Calculated properties

[PBE0-D3(BJ)/SMD//B3LYP-D4] the aqueous oxidation of the Ge-Ge bond of Ge(OH)2F-GeH3 (a cluster model of germanium) by H2O2, 3 further explicit waters, etchant at 1 mol/L, multistep oxidation (remark: this method missed its lab check; the change with temperature is unreliable; ωB97M-V's barriers for Ge and SiGe are far above those from measured etch rates): log10 of the Eyring rate constant per bond (s⁻¹) at 80 °C and 1 M etchant = -3.5
[HSE06 ΔSCF on r2SCAN+rVV10 geometries] pristine (110) facet of rutile-type SnO2, C atom (in C2H6N; bonded to 3 H and N; one of 2 alike) of reacted HfCp(NMe2)3 (split into C9H17HfN2 (on O) and C2H6N (on Sn)), coverage 0.78 × 10¹⁴ cm⁻² (remark: not checked against measurements; other products may be lower): XPS C 1s chemical shift referenced to C bonded to 3 H and one N in gaseous tris(dimethylamido)cyclopentadienylhafnium = 0.23 eV
[HSE06 on r2SCAN geometries] amorphous In-Zn oxide (In:Zn = 5:1), O atom (bonded to 3 In; 2.80 Å from the defect) at an O vacancy holding one H (charge +1; as H on metal; the missing O was bonded to 4 In; nearest metals In at 2.1 Å, In at 2.2 Å, In at 2.2 Å, In at 2.4 Å and In at 3.8 Å) (remark: such values missed their lab check; a learned potential made the glass; includes a lasting rearrangement of the glass): electric quadrupole coupling constant C_Q of the O-17 nucleus = 6.49 MHz
[DFT (r2SCAN)] trigonal ditantalum nitride [#164], self-supporting film (orientation (01-11), thickness 1.87 nm), 24 atomic layers thick, Ta surface and N subsurface layers on each side, 0.18 Å apart before relaxation: density of states at the Fermi level = 0.551 states/(eV atom)
[ωB97M-V//ωB97X-D3(BJ)] RC of the gas-phase OA reaction Rh(acac)(CO) + H2S -> RhH(acac)(SH)(CO), singlet; acac: acetylacetonate (remark: not checked against measurements): enthalpy relative to the separated reactants at 298 K = -131.0 kJ/mol
[rev-vdW-DF2//r2SCAN+rVV10] α-cristobalite SiO2(101) slab terminated by 4.9 single Si–OH groups per nm² of surface, etch step (*O)SiF3 + HF(g) + H2O(g) → *OH + H2O(g) + SiF4(g) (HF breaking the last Si-O back bond, with H2O as the proton's relay), 1.63 nm² slab model (remark: r2SCAN+rVV10 missed its lab check on barriers; a barrierless path may exist; a higher saddle may lie on the way; the saddle covers only a later part of the step; the saddle covers only part of the step): activation energy from the adsorbed state = 0.57 eV, relative TS energy (separated reactants = 0) = -0.72 eV, backward barrier from the surface-bound products = 0.33 eV, max(E_later − E_earlier) over all pairs of states on the reaction pathway, desorption included = 1.27 eV
[optB86b-vdW on r2SCAN geometries] hexagonal molybdenum monocarbide [#187], vacancy-mediated Re diffusion, substitutional on the Mo site, paired with V_Mo (remark: not checked against measurements; a structure wasn't relaxed in its final electronic state; activation energies built on it missed their lab check): migration energy along [001] = 3.35 eV, upper limit on the migration energy for diffusion in all three dimensions = 4.05 eV, highest saddle-point energy for solute jumps, relative to the most stable solute–vacancy pair = 3.35 eV
[ωB97X-D3(BJ)] the gas-phase ligand exchange GeH2Cl2 + BH3 → GeH3Cl + BH2Cl: Ge–Cl interatomic distance for the bond that reacts in the first reactant = 2.14 Å, Ge-Cl Mayer BO (reacting bond, reactant 1) = 1.05, net charge on the Ge atom in reactant 1 by Hirshfeld partitioning = 0.38 e, second reactant's reacting B–H bond length = 1.20 Å, Mayer bond order (MBO) of the reactive B–H bond in the second reactant = 0.98, q(B) (Hirshfeld, second reactant) = 0.18 e
[hybrid DFT (HSE06)] silicon, nearest-neighbor Na(i)–Au(Si) pair, charge +1, spin 1/2, about Cs symmetry, nucleus: Si with 4 Si at 2.35 to 2.44 Å and 1 Na at 2.79 Å, 4.55 Å from the atom with the most spin, mean of 2 alike (remark: the ground state is unsure; the isotropic part lacks core polarization): ²⁹Si HFC Axx (principal value of smallest magnitude) = -7.66 MHz, ²⁹Si hyperfine parameter A2 (principal values ordered by magnitude) = -7.80 MHz, ²⁹Si A-tensor eigenvalue of greatest magnitude = -16.2 MHz
[a mean-field microkinetic model on r2SCAN+rVV10//rev-vdW-DF2 (worse than guessing on published processes)] thermal ALD of CuAl2 on Al/Cu-terminated θ-CuAl2(101) from Cu(dmap)2, then Al(CH3)3, doses: 10 Pa for 2 s then 100 Pa for 10 s, with 5 s purges, dmap: 1-dimethylamino-2-propoxide (remark: this model missed its lab check; the precursor already loosens a ligand as it lands; the model has no sink for the precursor's carbon, so any that stays limits growth; saturation is unsure, as dense layers rebuild the surface; growth, off the film's composition, with solid C favoured; the co-reactant alone keeps depositing its own metal): net areal density of Al atoms added per cycle at 200 °C = 0.00 atoms/nm², net areal density of Cu atoms added per cycle at 200 °C = 0.54 atoms/nm²
[DFT (r2SCAN)] a-InGaO (In:Ga = 1:5), In atom (bonded to 5 O; 3.95 Å from the defect) at interstitial H (charge +1; as a hydroxyl; nearest metals Ga at 2.3 Å, Ga at 2.5 Å, In at 2.5 Å, Ga at 2.6 Å and Ga at 3.0 Å) (remark: not checked against measurements; a learned potential made the glass; without the cell's charged background, about 0.2 eV higher per unit of positive charge; with the core hole its sign may differ): initial-state contribution to the In 1s binding energy shift from the average over In atoms in the defect-free film = -0.17 eV, initial-state In 1s core-level binding energy shift relative to the same atom in the defect-free structure = -0.05 eV
[ωB97M-V//ωB97X-D3(BJ)] intermediate of the gas-phase abstraction NiCl2 + GeH3 → NiCl + GeH3Cl, doublet, with both the old and the new bonds (remark: not checked against measurements): enthalpy relative to the separated reactants at 298 K = -158.7 kJ/mol
[hybrid DFT (HSE06)] germanium, nearest-neighbor F(i)–S(Ge) pair, N↑ − N↓ equivalent to 1 μB at q = 0 and 0 μB at q = -1 (remark: one charge is never the lowest (negative U); it has rearranged away from the named sites): (0/-) acceptor level above the valence band = 0.59 eV, (0/-) acceptor level below the conduction band = 0.20 eV
[r2SCAN on HSE06 geometries] anatase titanium dioxide, point defect Cr(Ti), charge 0, spin 1, about C2v symmetry, nucleus: O with 1 Cr at 1.77 Å and 2 Ti at 2.04 Å, 1.77 Å from the atom with the most spin (remark: in a test radical the isotropic part was over 25% off the all-electron value): isotropic ¹⁷O HFCC = 6.36 MHz, ¹⁷O dipolar hyperfine coupling T (A∥ = a_iso + 2T) = 7.03 MHz
[r2SCAN+rVV10] hydroxylated MgO(111), bridging OH density 13.1/nm², gain peak (mostly the O-H stretch of hydrogen-bonded OH bonded to three Mg; the lower in wavenumber of 2 such) in the infrared difference spectrum (after less before, reacting groups only, field normal to the surface, 20 cm-1 line width) of the step O-H* + Hf(NMe2)4 → O-Hf(NMe2)3* + HNMe2, A_cell = 0.9 nm² (remark: such values missed their lab check in r2SCAN+rVV10; the product may have lower forms): harmonic vibrational frequency = 3447 cm^-1
[PBEsol with a finer k-mesh on r2SCAN+rVV10 geometries] wurtzite Ga0.67Sc0.33N(0001) film sandwiched between Al-terminated IrAl(001) electrodes under short-circuit conditions, 8 cation layers thick, ordered alloy with zigzag minority-cation chains, CsCl-type IrAl strained to match the film, abrupt interfaces, single domain (remark: the same calculation in r2SCAN+rVV10 missed its lab check; includes any change in the interface's bonding): change in electron Schottky barrier height on polarization reversal (P away from minus toward the electrode) = -1.18 eV
[BEEF-vdW on rescaled rev-vdW-DF2 geometries] outward migration of nitrogen at the Ni/Si-terminated (010) surface of NiSi, b < a < c, N adlayer at 5.2 nm⁻² (3/cell), most weakly held adatom, most stable subsurface site (≤ 2.15 Å) to most stable surface site, coadsorbed atoms left on the surface (remark: not checked against measurements): overall classical barrier height (ZPE excluded) = 0.18 eV
[ωB97M-V/C-PCM//B3LYP-D4] cleavage of the Si–H bond in SiH2(OH)-H by aqueous HF, plus 3 explicit H2O, etchant conc. 1 M, proceeding associatively (remark: this method missed its lab check; the change with temperature is unreliable): log10 of the Eyring rate constant per bond (s⁻¹) at 80 °C and 1 M etchant = 1.6
[LAK on r2SCAN geometries] amorphous indium gallium zinc oxide with an atomic ratio of In:Ga:Zn = 3:2:1, O atom (bonded to 2 In and 2 Ga; 3.27 Å from the defect) at an O vacancy holding one H (charge +1; as H on metal; the missing O was bonded to 1 In, 1 Ga and 1 Zn; nearest metals Ga at 1.7 Å, In at 2.0 Å, Zn at 3.2 Å, Ga at 3.2 Å and In at 3.7 Å) (remark: such values missed their lab check; a learned potential made the glass; includes a lasting rearrangement of the glass; the sign means little, as η is near 1): electric quadrupole coupling constant C_Q of the O-17 nucleus = -3.41 MHz
[HISS] Si dangling bond (backed by one Ge, one O and one Si) with As in place of the Si near the interface of HfO2/SiO2 on Si0.5Ge0.5(001) strained to Si, 0.6 Å inside Si0.5Ge0.5 from interface 1, the top Si0.5Ge0.5 (001) surface capped by SiO2 (remark: one site in one model; one charge is only metastable; the same calculation in HSE06 missed its lab check): trap energy ET − EV for the 0/-1 transition, with respect to the Si0.5Ge0.5 valence band = 1.39 eV, trap energy ET − EV for the 0/-2 transition, with respect to the Si0.5Ge0.5 valence band = 1.23 eV, trap energy ET − EV for the -1/-2 transition, with respect to the Si0.5Ge0.5 valence band = 1.06 eV
[r2SCAN+rVV10] PH3 on clean, adsorbate-free zinc-blende ZnS(110), undissociated, 0.82 molecules/nm²: net Bader charge of the adsorbate = 0.16 e, ΔE_vac on adsorption = -0.67 eV
[r2SCAN molecular dynamics] bare (100) face of Si0.5Ge0.5 reconstructed into a p(2×2) pattern of tilted dimers, one impact of a neutral 50 eV Ar atom, incident at 55° from the normal, on a line that passes 0.66 Å from Si 3.0 Å below the top and 1.91 Å from Si 1.8 Å below the top, slab at 0 K, depths below the host's highest atom, negative above it (remark: one trajectory, not a mean): instantaneous slab kinetic energy (t = 218.3 fs) = 11.26 eV, instantaneous slab kinetic energy (t = 596.3 fs) = 8.46 eV
[RPBE//r2SCAN+rVV10] α-PdCl2 (110), reaction Pd* + 2 Cl* + 2 H2O(g) → Pd vacancy + Pd(OH)2(g) + 2 HCl(g) at a top Pd atom (originally bonded to 4 Cl), A = 1.55 nm² per surface cell (remark: r2SCAN+rVV10 missed its lab check on which materials etch): overall reaction energy, normalized per atom removed = 3.97 eV
[r2SCAN+rVV10//rev-vdW-DF2] reaction Si2H6* → 2 SiH3* on Si-terminated PtSi(011) (axes b < a < c) precovered with 5.1 F per nm², lateral cell area: 1.58 nm² (remark: the same calculation in rev-vdW-DF2 missed its lab check on clean surfaces' barriers; only an estimate, as no saddle converged): reverse barrier referenced to the products adsorbed separately = 2.65 eV, ETS relative to the gas-phase reactant = 1.61 eV, TS energy shift, covered minus clean surface, gas-referenced = 1.50 eV
[rev-vdW-DF2] SiH3Cl(ads) → SiH2Cl(ads) + H(ads) over O-precovered (13.4 per nm²) Ru/Si-terminated RuSi(110) of the CsCl type, lateral cell area: 0.97 nm² (remark: this method missed its lab check on clean surfaces' barriers; the layer has a lower arrangement that the search missed; the surface itself rearranges; counts from the reactant's rearranged layer; may include a further rebuilding of the surface; it binds differently on the clean surface): TS energy shift, covered minus clean surface, gas-referenced = 2.59 eV
[HSE06 on r2SCAN geometries] low-density a-InGaZnO4 model with ρ = 4.75 g·cm⁻³, Zn atom (neighbours O at 1.85, 1.95 and 2.01 Å; nearest metal In at 2.99 Å; 2.25 Å from the defect) at an O vacancy with one H 3.1 Å away (charge 0; as H on metal; the missing O was bonded to 1 In, 1 Ga and 1 Zn; the metals nearest to the vacant site are In at 1.7 Å, Zn at 2.2 Å, Zn at 3.2 Å, In at 3.4 Å and Ga at 3.4 Å) (remark: a learned potential made the glass; this form is never the stable one in HSE06): s-orbital spin population in the atom's PAW sphere = 0.002 electrons, p-orbital spin population in the atom's PAW sphere = 0.004 electrons, d contribution to the atomic spin moment inside the PAW sphere = 0.004 electrons
[DFT (r2SCAN)] BAs (F-43m) with a substitutional sulfur concentration of 1.1×10²¹ cm⁻³ (3.12% of the arsenic sublattice), periodic charge-neutral doping, pristine r2SCAN lattice constants, SOC not included (remark: the same calculation in HSE06 missed its lab check): optical effective mass m*_opt from rigidly filling the undoped host's conduction band with as many electrons = 0.373 mₑ, unscreened ħω_p (undoped host, rigid bands, same electron concentration) = 2.06 eV
[DFT (r2SCAN)] trigonal Pt2Al3 [#164], freestanding [0001]-oriented nanowire, 0.81 nm in diameter,, 17 atoms/cell, cell formula Al10Pt7, 300 K, I ∥ wire axis (remark: not checked against measurements): ballistic conductance Gb = 4.25 G₀, Sharvin conductance per unit area = 0.632 ×10¹⁵ S/m², area-normalized ballistic conductance relative to bulk = 1.97, (σ/τ)/(σ/τ)_bulk at equal constant τ = 1.31
[rev-vdW-DF2//r2SCAN+rVV10] bulk LaF3 [P-3c1], etch reaction LaF3(s) + 2 Hdmae(g) → LaF(dmae)2(g) + 2 HF(g) (dmae = 2-dimethylaminoethoxide) (remark: only r2SCAN+rVV10 has a lab check's verdict): overall reaction energy, normalized per atom removed = 4.23 eV
[hybrid DFT (HSE06)] monoclinic hafnium oxide, nearest-neighbor Ta(Hf)–Al(Hf) pair, charge -1, spin 1/2, about C1 symmetry, nucleus: Al with 6 O at 1.85 to 2.10 Å, part of the defect, 3.76 Å from the atom with the most spin: ²⁷Al quadrupolar coupling constant = -2.82 MHz, EFG asymmetry (Vxx − Vyy)/Vzz = 0.64, Voronoi spin population of the atom = 0.001 electrons
[r2SCAN+rVV10] fluorinated wurtzite ZnO(0001), with 5.6 bridging F per nm², surface F atom (bonded to Si of the adsorbate; 0.7 Å above the adsorbate-free surface's top heavy atom) beside reacted SiMe3Cl (split into C3H9FSi (with F from the slab, with no bond to the surface) and Cl (on Zn)), coverage 0.92 × 10¹⁴ cm⁻² (remark: the slab has an unscreened polarization field; other products may be lower): length of the F-Si bond to the adsorbed species = 1.66 Å
[r2SCAN+rVV10 + SOC] intralayer Mn interstitial in free-standing monolayer 2H-MoTe2 (remark: such values missed their lab check): (+/0) donor level above the valence band = 0.12 eV, (+/0) donor level below the conduction band = 0.92 eV, (+1/0) transition level referenced to vacuum = -4.82 eV, (0/-) acceptor level above the valence band = 1.15 eV, (0/-) acceptor level below the conduction band = -0.11 eV, (0/-1) transition level referenced to vacuum = -3.80 eV